DFT results

formula, symmetry, system, method, remark, calculated band gap [eV], lab value
SiGe, Cm, -0.8% uniaxial strain along [010], HSE06@PBE, -, 0.97, "Si0.5Ge0.5 (alloy, amorphous): optical gap = 1.43 eV (film, hydrogenated a-Si,Ge:H, about 50 at.% Ge, magnetron sputtered, Tauc plot)"
ZrNbNO3, P2_1, -, HSE06, -, 3.74, -
GeSi2N4, Pm, -, HSE06@PBE, -, 5.20, -
SnGe, Imm2, -, PBE+rVV10L, -, 0.00, -
PbZnSe2, P3m1, 2 GPa, r2SCAN, -, 0.71, -
RuPdNi2Ge4, Pm, -2.25% isotropic strain within the (001) plane, PBEsol, -, 0.00, -
ZnSnO3, C2/m, -, PBEsol, -, 1.73, ZnSnO3 (phase not stated): band gap = 3.5 eV (1e+20 carriers per cm³)
CuZn2GaS4, I-42m, -, LAK, -, 2.12, -
Si2N2O, Cmc2_1, -, PBE, -, 5.22, -
tetragonal SiS2, -, +0.8% isotropic strain within the (001) plane, HSE06@PBE, -, 4.37, -
BiSbTe3, C2, -, r2SCAN, doubtful: so small a gap may close between the k-points, 0.04, -
Ge3Si3N8, P-6, +2.4% isotropic strain within the (0001) plane, PBE, -, 2.39, -